| formula | symmetry | system | functional | remark | result |
|---|---|---|---|---|---|
| an O vacancy near the interface of amorphous Al2O3 on amorphous SiO2 | - | 1.2 Å into the amorphous Al2O3 from interface 1 | HSE06 | one site in one model; includes a wider rearrangement of the stack; an unsure charge correction; a lower structure may be missing; this method missed its lab check | ε(+2/0) − E_VBM, a-Al2O3 3.96 eV |
| dimerized diamond(100)-(2×1) surface with a full monolayer of H, one per dimer atom | - | etch step (*C)2(*CH)CH + I(g) → (*C)2(*CH)C• + HI(g) (I• taking H), 1.01 nm² surface cell | RPBE//r2SCAN+rVV10 | not checked against measurements; the gas has taken charge in one state, which semilocal DFT tends to put too low; without the halogen atom's spin-orbit coupling | adsorption energy of the reactant in the initial state, negative when bound -0.30 eV |
| single interstitial Ni atom in a-TiO2 | - | net charge +3, mean of per-cell minimum-energy sites | r2SCAN | this method missed its lab check; a learned potential made the glass | nearest-neighbor distance of Ni 1.85 angstrom |
| a-InGaZnO (In:Ga:Zn = 1:1:2) | - | O atom (bonded to 1 In, 1 Ga and 2 Zn at 1.84 to 2.21 Å), quenched sample no. 8, free of defects | LAK on r2SCAN geometries | such values missed their lab check; a learned potential made the glass | ¹⁷O QCC (C_Q) 3.55 MHz |
| substitutional Sb on a Si site at the C54 TiSi2(001)/Ta-terminated WC-type TaN(0001) coincidence interface | - | lowest-energy site, 1 solute per 1.38 nm², 7:19 surface-cell match, 4.2° rotation, TaN strained -1.2% and -1.8%, a < b < c setting | r2SCAN | an idealized interface, with no sites tried inside the TaN; the host has moments that may be an artifact | minimum Sb-Ti distance from the solute 2.64 angstrom; minimum Sb-Si distance from the solute 2.78 angstrom; Bader charge on the Sb solute atom -0.65 e; Voronoi polyhedral volume of the Sb solute atom 16.1 Å3 |
| monoclinic hafnium oxide | #14 | Nb_Hf-V_O associate, most stable geometry for each charge state | HSE06 | not checked against measurements | (+/0) level relative to the valence band maximum 3.88 eV; pressure dependence of the (+1/0) level above E_V, d(E_T − E_V)/dP 7 meV/GPa; pressure derivative of the (+1/0) level depth below the conduction-band minimum -6 meV/GPa |
| amorphous In-Ga-Zn oxide (In:Ga:Zn = 10:1:1) | - | O atom (bonded to 3 In and 1 Ga; to 2 In and 1 Ga without the defect; 3.03 Å from the defect) at interstitial H (charge +1; as a hydroxyl; nearest metals Ga at 2.4 Å, In at 2.6 Å, In at 2.8 Å, In at 2.9 Å and Zn at 3.2 Å) | HSE06 on r2SCAN geometries | such values missed their lab check; a learned potential made the glass; includes a lasting rearrangement of the glass | ¹⁷O QCC (C_Q) 1.98 MHz |
| gallium phosphide | - | Si_Ga-V_Ga associate, charge +1, spin 3/2, about Cs symmetry, nucleus: P with 3 Ga at 2.35 to 2.36 Å, with the most spin | PBEsol on HSE06 geometries | the ground state is unsure; not a gapped ground state in this method | spin-up minus spin-down electron count in the atom's Voronoi cell 0.502 electrons |
| wurtzite GaN | P63mc | Fe on Ga's site next to S on N's site, charge +1, spin 5/2, about C3v symmetry, nucleus: N with 4 Ga at 1.96 to 1.98 Å, 2.79 Å from the atom with the most spin | PBEsol on HSE06 geometries | - | ¹⁴N isotropic hyperfine coupling constant 2.05 MHz; ¹⁴N anisotropic hyperfine constant b (A∥ = a + 2b) 0.41 MHz; ¹⁴N NQCC 0.13 MHz; spin-up minus spin-down electron count in the atom's Voronoi cell 0.033 electrons |
| bare Ag(111) following fluorine adsorption, 4.6 × 10¹⁴ cm⁻² F added | - | reaction F(g) → F(surface), 0.86 nm² surface cell | rev-vdW-DF2//r2SCAN+rVV10 | r2SCAN+rVV10 missed its lab check | ΔE_r averaged over coverage from 0 to this value -3.69 eV |
| HfZrO4 | Pc | Sc on Hf's site next to a vacancy of O, an ordered alloy, in its lowest form at each charge | HSE06 | not checked against measurements | P_min (q = +1, E_F at VBM), lowest principal value of the elastic dipole tensor P_ij (P > 0 for expansion) -5.3 eV; middle eigenvalue of the elastic dipole tensor, charge state +1, E_F at the valence band maximum (positive for lattice expansion) 2.4 eV; largest eigenvalue of the defect force-dipole tensor at charge +1, with the Fermi level at the valence band edge (positive when the defect expands the lattice) 4.2 eV |
| a-InZnO (In:Zn = 1:1) | - | O atom (bonded to 3 In and 1 Zn; to 2 In and 1 Zn without the defect; 3.60 Å from the defect) at an O vacancy with one H 2.3 Å away (charge -1; as H on metal; the missing O was bonded to 1 In and 3 Zn; the metals nearest to the vacant site are In at 1.9 Å, Zn at 2.0 Å, Zn at 2.2 Å, Zn at 2.2 Å and In at 3.0 Å) | r2SCAN | such values missed their lab check; a learned potential made the glass; it may ionize in a larger cell; metals trap two of the electrons, and in HSE06 such forms are almost never as stable as charge +1 | ¹⁷O QCC (C_Q) 2.63 MHz; quadrupolar asymmetry parameter η_Q 0.38 |